DFT results

rhombohedral C2HfSi (R3m, #160), +3.38% shear strain between [11-20] and [1-100]
functional: LDA
total energy per atom referenced to zero strain: 4.586 meV per atom
shear stress σs: 3.409 GPa

Mg2Pb (Fm-3m), +0.75% biaxial strain in the (001) plane
functional: PBE
total energy per atom referenced to zero strain: 0.605 meV per atom
average in-plane normal stress (+ tensile, − compressive): 0.439 GPa